Calculations on the etch step (*O)SiCl3 + HF(g) → *OH + SiCl3F(g) (HF breaking the last Si-O back bond; once the site has reacted with 2 HCl) on low-cristobalite SiO₂(101) carrying 4.9 single silanol (≡Si–OH) sites per nm² (1.63 nm² supercell) with HSE06-D3(BJ)//r²SCAN+rVV10 yield a calculated electronic band gap of the thin slab prior to the step, with surface states included of 7.49 eV, a highest occupied level of the slab relative to the vacuum level before reaction of -8.91 eV, a lowest unoccupied orbital energy of the initial slab on the absolute vacuum scale of -1.42 eV, a calculated electronic gap of the thin product slab (surface states included, no gas-phase products present) of 7.77 eV, a highest occupied energy level of the slab relative to vacuum after the reaction step and removal of any gaseous product of -9.15 eV and an E_LUMO of the reacted slab (E_vac = 0, any gas product removed) of -1.38 eV.